aqueous Si(SiH3)(OH)2-H + OH⁻ reaction (Si-H cleavage, Si cluster model), microsolvated by 3 extra waters, 1 mol/L etchant, associative route
functional: ωB97M-V/SMD//B3LYP-D4
remark: this method missed its lab check; the change with temperature is unreliable
Gibbs free energy barrier at 80 °C (largest rise from the reactants or any preceding minimum): 43.9 kJ/mol
log₁₀(k_TST/s⁻¹) per bond (80 °C, [etchant] = 1 M): 6.4

wet-etch step in which aqueous OH⁻ cleaves the Si-Si bond of SiH2-SiH2 in the SiH2(SiH2)5 ring representing amorphous silicon, microsolvated by 3 extra waters, 1 mol/L etchant, associative route
functional: ωB97M-V/SMD//B3LYP-D4
remark: this method missed its lab check; the change with temperature is unreliable
Gibbs free energy barrier at 80 °C (largest rise from the reactants or any preceding minimum): 63.0 kJ/mol
log₁₀(k_TST/s⁻¹) per bond (80 °C, [etchant] = 1 M): 3.5

aqueous In–O cleavage reaction between NH2OH (reacting at its O site) and In(OH)2(H2O)-OIn(OH)2(H2O) (a molecular model of In2O3), 3 additional explicit H₂O, etchant at 1 mol L⁻¹, path starting with binding of the new group at the metal center
functional: ωB97M-V/SMD//B3LYP-D4
remark: this method missed its lab check; the change with temperature is unreliable; the metal has fewer neighbors than in many solids, so may react far more easily than its film; the metal may hold too few waters; ωB97M-V's barriers on metals are below measured ones; forms with a further bridge, which can be much lower, were left out
maximum Gibbs energy rise from the reactants or any on- or off-path minimum to a later transition state at 80 °C: 49.4 kJ/mol
log₁₀(k_TST/s⁻¹) per bond (80 °C, [etchant] = 1 M): 5.6

the aqueous cleavage of the Si-H bond of SiH2(SiH3)-H (a cluster model of silicon) by water, 3 further explicit waters, in pure water, direct path with no adduct
functional: ωB97M-V/SMD//B3LYP-D4
remark: this method missed its lab check; the change with temperature is unreliable
Gibbs free energy barrier at 80 °C (largest rise from the reactants or any preceding minimum): 138.8 kJ/mol
log10 of the Eyring rate constant per bond (s⁻¹) in pure water at 80 °C: -7.7
Gibbs free energy barrier at 160 °C (largest rise from the reactants or any preceding minimum): 152.4 kJ/mol
log10 of the Eyring rate constant per bond (s⁻¹) in pure water at 160 °C: -5.4

Ge-O scission by HF (aqueous, Ge cluster model GeH2(GeH3)-OH), microsolvated by 3 extra waters, 1 mol/L etchant, associative route
functional: ωB97M-V/SMD//B3LYP-D4
remark: this method missed its lab check; the change with temperature is unreliable
Gibbs free energy barrier at 80 °C (largest rise from the reactants or any preceding minimum): 76.1 kJ/mol
log₁₀(k_TST/s⁻¹) per bond (80 °C, [etchant] = 1 M): 1.6

aqueous oxidation of the Si-Si bond of Si(OH)3-SiH2BH3⁻ (a cluster model of boron-doped silicon) by H2O2, microsolvated by 3 additional H2O, c(etchant) = 1 mol/L, oxidation in multiple steps
functional: ωB97M-V/SMD//B3LYP-D4
remark: this method missed its lab check; the change with temperature is unreliable; a lower path may exist
Gibbs free energy barrier at 80 °C (largest rise from the reactants or any preceding minimum): 137.6 kJ/mol
log₁₀(k_TST/s⁻¹) per bond (80 °C, [etchant] = 1 M): -7.5

aqueous cleavage of the Si-Si bond of Si(OSiH3)(SiH3)(OH)-SiH3 (a cluster model of silicon with oxygen) by HF2⁻, microsolvated by 3 extra waters, 1 mol/L etchant, associative route
functional: ωB97M-V/SMD//B3LYP-D4
remark: this method missed its lab check; the change with temperature is unreliable
Gibbs free energy barrier at 80 °C (largest rise from the reactants or any preceding minimum): 58.0 kJ/mol
log₁₀(k_TST/s⁻¹) per bond (80 °C, [etchant] = 1 M): 4.3

the aqueous oxidation of the Ge-Ge bond of GeH(GeH3)(SiH3)-GeH3 (a cluster model of SiGe) by peracetic acid, 3 further explicit waters, etchant at 1 mol/L, one-step oxidation
functional: ωB97M-V/SMD//B3LYP-D4
remark: this method missed its lab check; the change with temperature is unreliable; B3LYP-D4 and ωB97M-V disagree, so the saddle may be misplaced; probably too high, as this functional overestimates saddles with a long O-O bond; ωB97M-V's barriers for Ge and SiGe are far above those from measured etch rates
Gibbs free energy barrier at 80 °C (largest rise from the reactants or any preceding minimum): 163.8 kJ/mol
log₁₀(k_TST/s⁻¹) per bond (80 °C, [etchant] = 1 M): -11.4

Ge-H bond cleavage in Ge(SiH3)F2-H (SiGe cluster model) by aqueous OH⁻, microsolvated by 3 extra waters, 1 mol/L etchant, associative route
functional: ωB97M-V/SMD//B3LYP-D4
remark: this method missed its lab check; the change with temperature is unreliable; rough, as its top isn't a saddle; ωB97M-V's barriers for Ge and SiGe are far above those from measured etch rates
Gibbs free energy barrier at 80 °C (largest rise from the reactants or any preceding minimum): 131.0 kJ/mol
log₁₀(k_TST/s⁻¹) per bond (80 °C, [etchant] = 1 M): -6.5

the aqueous cleavage of the Ge-Ge bond of Ge(OGeH3)3-GeH3 (a cluster model of germanium under its native oxide) by OH⁻, 3 further explicit waters, etchant at 1 mol/L, associative path
functional: ωB97M-V/SMD//B3LYP-D4
remark: this method missed its lab check; the change with temperature is unreliable; ωB97M-V's barriers for Ge and SiGe are far above those from measured etch rates
Gibbs free energy barrier at 80 °C (largest rise from the reactants or any preceding minimum): 86.3 kJ/mol
log₁₀(k_TST/s⁻¹) per bond (80 °C, [etchant] = 1 M): 0.1

hydrolytic scission of the Si–N linkage of Si(NH2)2F-NHSiH3, a molecular model of silicon nitride, facilitated by 1,2-diaminoethane in aqueous medium, microsolvated by 3 extra waters, 1 mol/L etchant, associative route
functional: ωB97M-V/SMD//B3LYP-D4
remark: this method missed its lab check; the change with temperature is unreliable; probably overstates the barrier, as another protonated group would leave first; ωB97M-V's Si-N barriers are far below those from measured etch rates
maximum Gibbs energy rise from the reactants or any on- or off-path minimum to a later transition state at 80 °C: 58.4 kJ/mol
log₁₀(k_TST/s⁻¹) per bond (80 °C, [etchant] = 1 M): 4.2

aqueous cleavage of the Si-N bond of Si(OPO(OH)2)(OH)2-NHSiH3 (a cluster model of nitride in phosphoric acid) by OH⁻, microsolvated by 3 extra waters, 1 mol/L etchant, associative route
functional: ωB97M-V/SMD//B3LYP-D4
remark: this method missed its lab check; the change with temperature is unreliable; ωB97M-V's Si-N barriers are far below those from measured etch rates
Gibbs free energy barrier at 80 °C (largest rise from the reactants or any preceding minimum): 58.2 kJ/mol
log₁₀(k_TST/s⁻¹) per bond (80 °C, [etchant] = 1 M): 4.3

SiH2(GeH3)-GeH3 + H2SO5 reaction in water (Si–Ge bond oxidation, cluster model of SiGe), 1 mol dm⁻³ preassociated etchant, 3 further water molecules treated explicitly, oxidation in one elementary step
functional: ωB97M-V/SMD//B3LYP-D4
remark: this method missed its lab check; the change with temperature is unreliable; ωB97M-V's barriers for Ge and SiGe are far above those from measured etch rates
Gibbs free energy barrier at 80 °C (largest rise from the reactants or any preceding minimum): 146.2 kJ/mol
log₁₀(k_TST/s⁻¹) per bond (80 °C, [preassociated etchant] = 1 M): -8.8
Gibbs free energy barrier at 130 °C (largest rise from the reactants or any preceding minimum): 154.7 kJ/mol
log₁₀(k_TST/s⁻¹) per bond (130 °C, [preassociated etchant] = 1 M): -7.1

Si-O bond breaking by OH⁻ in the water-solvated Si(CH3)3-OSiH3 cluster model of a low-permittivity organosilicate, microsolvated by 3 extra waters, 1 mol/L etchant, associative route
functional: ωB97M-V/SMD//B3LYP-D4
remark: this method missed its lab check; the change with temperature is unreliable
Gibbs free energy barrier at 80 °C (largest rise from the reactants or any preceding minimum): 82.1 kJ/mol
log₁₀(k_TST/s⁻¹) per bond (80 °C, [etchant] = 1 M): 0.7

aqueous Si(OH)3-OSi(OH)3 + OH⁻ reaction (Si–O cleavage, SiO2 cluster model), microsolvated by 2 extra waters, 1 mol/L etchant, associative route
functional: ωB97M-V/SMD//B3LYP-D4
remark: this method missed its lab check; the change with temperature is unreliable
Gibbs free energy barrier at 80 °C (largest rise from the reactants or any preceding minimum): 45.1 kJ/mol
log₁₀(k_TST/s⁻¹) per bond (80 °C, [etchant] = 1 M): 6.2

rupture of the silicon–oxygen bond of the low-k organosilicate model compound Si(CH3)3-OSiH3 by NH3 in an aqueous medium, microsolvated by 3 extra waters, 1 mol/L etchant, associative route
functional: ωB97M-V/SMD//B3LYP-D4
remark: this method missed its lab check; the change with temperature is unreliable
Gibbs free energy barrier at 80 °C (largest rise from the reactants or any preceding minimum): 122.8 kJ/mol
log₁₀(k_TST/s⁻¹) per bond (80 °C, [etchant] = 1 M): -5.3

Hf–O bond cleavage by F⁻ in the hafnium silicate cluster model Hf(OH)3-OSi(OH)3 in aqueous solution, 3 additional explicit H₂O, etchant at 1 mol L⁻¹, path starting with binding of the new group at the metal center
functional: ωB97M-V/SMD//B3LYP-D4
remark: this method missed its lab check; the change with temperature is unreliable; the metal has fewer neighbors than in many solids, so may react far more easily than its film; the metal may hold too few waters; ωB97M-V's barriers on metals are below measured ones; forms with a further bridge, which can be much lower, were left out
Gibbs free energy barrier at 80 °C (largest rise from the reactants or any preceding minimum): 54.6 kJ/mol
log₁₀(k_TST/s⁻¹) per bond (80 °C, [etchant] = 1 M): 4.8

the aqueous cleavage of the Si-N bond of Si(NH2)2(OH)-NH2 (a cluster model of silicon nitride) by F⁻, 3 further explicit waters, etchant at 1 mol/L, associative path
functional: ωB97M-V/SMD//B3LYP-D4
remark: this method missed its lab check; the change with temperature is unreliable; ωB97M-V's Si-N barriers are far below those from measured etch rates
Gibbs free energy barrier at 80 °C (largest rise from the reactants or any preceding minimum): 71.3 kJ/mol
log₁₀(k_TST/s⁻¹) per bond (80 °C, [etchant] = 1 M): 2.3

cleavage of the Si–N bond of the silicon nitride cluster model Si(NH2)2F-NHSiH3 by HF in aqueous solution, microsolvated by 4 extra waters, 1 mol/L etchant, associative route
functional: ωB97M-V/SMD//B3LYP-D4
remark: this method missed its lab check; the change with temperature is unreliable; probably overstates the barrier, as another protonated group would leave first; ωB97M-V's Si-N barriers are far below those from measured etch rates
Gibbs free energy barrier at 80 °C (largest rise from the reactants or any preceding minimum): 57.8 kJ/mol
log₁₀(k_TST/s⁻¹) per bond (80 °C, [etchant] = 1 M): 4.3

hydrolysis of Si(OH)3–OSiH3 (a cluster mimicking SiO2) at the Si–O bond promoted by HF(aq), microsolvated by 3 extra waters, 1 mol/L etchant, associative route
functional: ωB97M-V/SMD//B3LYP-D4
remark: this method missed its lab check; the change with temperature is unreliable
Gibbs free energy barrier at 80 °C (largest rise from the reactants or any preceding minimum): 99.8 kJ/mol
log₁₀(k_TST/s⁻¹) per bond (80 °C, [etchant] = 1 M): -1.9

the aqueous cleavage of the Si-O bond of Si(OH)3-OSiF3 (a cluster model of SiO2) by F⁻, 3 further explicit waters, etchant at 1 mol/L, associative path
functional: ωB97M-V/SMD//B3LYP-D4
remark: this method missed its lab check; the change with temperature is unreliable
Gibbs free energy barrier at 80 °C (largest rise from the reactants or any preceding minimum): 36.6 kJ/mol
log₁₀(k_TST/s⁻¹) per bond (80 °C, [etchant] = 1 M): 7.5

Ge(OH)3-NH2 + HF/H3O⁺ reaction (aq, Ge–N cleavage, cluster model of oxidized Ge nitride surface), microsolvated by 3 additional H2O, c(preassociated etchant) = 1 mol/L, associative path
functional: ωB97M-V/SMD//B3LYP-D4
remark: this method missed its lab check; the change with temperature is unreliable
Gibbs free energy barrier at 80 °C (largest rise from the reactants or any preceding minimum): 53.1 kJ/mol
log₁₀(k_TST/s⁻¹) per bond (80 °C, [preassociated etchant] = 1 M): 5.0

H3PO4-assisted attack of water on Si(OH)3-OAl(OH)2(H2O) (a cluster representing aluminum silicate) that breaks the Si–O bond in aqueous solution, microsolvated by 3 extra waters, 1 mol/L etchant, associative route
functional: ωB97M-V/SMD//B3LYP-D4
remark: this method missed its lab check; the change with temperature is unreliable; the metal has fewer neighbors than in many solids, so may react far more easily than its film; the metal may hold too few waters; forms with a further bridge, which can be much lower, were left out
Gibbs free energy barrier at 80 °C (largest rise from the reactants or any preceding minimum): 75.0 kJ/mol
log₁₀(k_TST/s⁻¹) per bond (80 °C, [etchant] = 1 M): 1.8
Gibbs free energy barrier at 160 °C (largest rise from the reactants or any preceding minimum): 92.2 kJ/mol
log₁₀(k_TST/s⁻¹) per bond (160 °C, [etchant] = 1 M): 1.8

the aqueous cleavage of the Si-C bond of SiF3-CH3 (a cluster model of a low-k organosilicate) by F⁻, 2 further explicit waters, etchant at 1 mol/L, associative path
functional: ωB97M-V/SMD//B3LYP-D4
remark: this method missed its lab check; the change with temperature is unreliable
Gibbs free energy barrier at 80 °C (largest rise from the reactants or any preceding minimum): 131.7 kJ/mol
log₁₀(k_TST/s⁻¹) per bond (80 °C, [etchant] = 1 M): -6.6

aqueous Hf(OH)3-OHf(OH)3 + OH⁻ reaction (Hf–O cleavage, HfO2 cluster model), no further explicit waters, etchant at 1 mol/L, hydrolysis
functional: ωB97M-V/SMD//B3LYP-D4
remark: this method missed its lab check; the change with temperature is unreliable; the metal has fewer neighbors than in many solids, so may react far more easily than its film; the metal may hold too few waters; with so few waters the separated reactants lie too high, so the etchant seems too reactive; ωB97M-V's barriers on metals are below measured ones; forms with a further bridge, which can be much lower, were left out
Gibbs free energy barrier at 80 °C (largest rise from the reactants or any preceding minimum): 101.8 kJ/mol
log₁₀(k_TST/s⁻¹) per bond (80 °C, [etchant] = 1 M): -2.2

zinc–oxygen bond breaking in Zn(OH)(H2O)2–OSn(OH)3 on reaction with HF in water (cluster model of an oxide of indium, gallium, zinc or tin, for example IGZO or ITO), 3 additional explicit H₂O, etchant at 1 mol L⁻¹, path starting with binding of the new group at the metal center
functional: ωB97M-V/SMD//B3LYP-D4
remark: this method missed its lab check; the change with temperature is unreliable; the metal has fewer neighbors than in many solids, so may react far more easily than its film; the metal may hold too few waters; ωB97M-V's barriers on metals are below measured ones; forms with a further bridge, which can be much lower, were left out
Gibbs free energy barrier at 80 °C (largest rise from the reactants or any preceding minimum): 43.7 kJ/mol
log₁₀(k_TST/s⁻¹) per bond (80 °C, [etchant] = 1 M): 6.4

aqueous hydrolysis of the silicon model compound SiH2F-SiH3 at the Si-Si bond, associative mechanism, in pure water, 3 extra water molecules treated explicitly
functional: ωB97M-V/SMD//B3LYP-D4
remark: this method missed its lab check; the change with temperature is unreliable; the vibrations don't confirm a saddle
Gibbs free energy barrier at 80 °C (largest rise from the reactants or any preceding minimum): 100.2 kJ/mol
log10 of the Eyring rate constant per bond (s⁻¹) in pure water at 80 °C: -1.9
Gibbs free energy barrier at 160 °C (largest rise from the reactants or any preceding minimum): 112.6 kJ/mol
log10 of the Eyring rate constant per bond (s⁻¹) in pure water at 160 °C: -0.6

the aqueous cleavage of the Ga-O bond of GaF2(H2O)-OGa(OH)2(H2O) (a cluster model of Ga2O3) by HF with H3O⁺, 3 further explicit waters, etchant at 1 mol/L, its parts already together, a path on which the metal first binds the new group
functional: ωB97M-V/SMD//B3LYP-D4
remark: this method missed its lab check; the change with temperature is unreliable; the metal has fewer neighbors than in many solids, so may react far more easily than its film; the metal may hold too few waters; ωB97M-V's barriers on metals are below measured ones; forms with a further bridge, which can be much lower, were left out
Gibbs free energy barrier at 80 °C (largest rise from the reactants or any preceding minimum): 40.3 kJ/mol
log₁₀(k_TST/s⁻¹) per bond (80 °C, [preassociated etchant] = 1 M): 6.9

aqueous GeH(SiH3)2-SiH3 + HF reaction (Ge–Si cleavage, SiGe cluster model), adduct-free direct pathway, 1 M etchant, 3 added explicit waters
functional: ωB97M-V/SMD//B3LYP-D4
remark: this method missed its lab check; the change with temperature is unreliable; ωB97M-V's barriers for Ge and SiGe are far above those from measured etch rates
Gibbs free energy barrier at 80 °C (largest rise from the reactants or any preceding minimum): 196.4 kJ/mol
log₁₀(k_TST/s⁻¹) per bond (80 °C, [etchant] = 1 M): -16.2

aqueous cleavage of the Ge-Ge bond of Ge(GeH3)(OH)2-GeH3 (a cluster model of germanium) by F⁻ with NH4⁺, microsolvated by 3 additional H2O, c(preassociated etchant) = 1 mol/L, associative path
functional: ωB97M-V/SMD//B3LYP-D4
remark: this method missed its lab check; the change with temperature is unreliable; ωB97M-V's barriers for Ge and SiGe are far above those from measured etch rates
Gibbs free energy barrier at 80 °C (largest rise from the reactants or any preceding minimum): 128.3 kJ/mol
log₁₀(k_TST/s⁻¹) per bond (80 °C, [preassociated etchant] = 1 M): -6.1

reaction in which peroxyacetic acid oxidizes the Si–Ge bond of Si(OSiH3)(GeH3)2-GeH3, a molecular model of SiGe underneath its native oxide, in water, one-step oxidation, [etchant] = 1 M, 3 extra explicit H2O
functional: ωB97M-V/SMD//B3LYP-D4
remark: this method missed its lab check; the change with temperature is unreliable; ωB97M-V's barriers for Ge and SiGe are far above those from measured etch rates
Gibbs free energy barrier at 80 °C (largest rise from the reactants or any preceding minimum): 109.9 kJ/mol
log₁₀(k_TST/s⁻¹) per bond (80 °C, [etchant] = 1 M): -3.4

aqueous cleavage of the B-N bond of B(OH)2-NHBH2 (a cluster model of boron nitride) by water, associative mechanism, in pure water, 3 extra water molecules treated explicitly
functional: ωB97M-V/SMD//B3LYP-D4
remark: this method missed its lab check; the change with temperature is unreliable; a lower path may exist
Gibbs free energy barrier at 80 °C (largest rise from the reactants or any preceding minimum): 115.4 kJ/mol
log10 of the Eyring rate constant per bond (s⁻¹) in pure water at 80 °C: -4.2
Gibbs free energy barrier at 160 °C (largest rise from the reactants or any preceding minimum): 128.7 kJ/mol
log10 of the Eyring rate constant per bond (s⁻¹) in pure water at 160 °C: -2.6